- orthorhombic IrSi (iridium monosilicide) (Pnma), beryllium-for-silicon substitution: r2SCAN partial charge on beryllium from Bader analysis 1.59 e, Be magnetic moment 0 Bohr magnetons, relaxation volume -4.1 Å3, minimum Be-Ir distance 2.40 Å, minimum Be-Si distance 2.62 Å
- m-zirconium(IV) oxide, beryllium-for-zirconium substitution, charge 0, atom: Be with 3 O at 1.54 to 1.61 Å and 1 Zr at 2.79 Å, part of the defect: r2SCAN (remark: metastable, as the same atoms form a lower defect) ground-state Bader charge of Be 1.72 e
- hexagonal VN (vanadium(III) nitride) (P-6m2), Be_i migration: r2SCAN QB(Be, TS) from Bader charge analysis 1.47 e, magnetic moment of Be at the transition state 0 Bohr magnetons, defect relaxation volume in the saddle-point configuration 10.3 Å3, minimum Be-N distance at the transition state 1.51 Å, minimum Be-V distance at the transition state 1.83 Å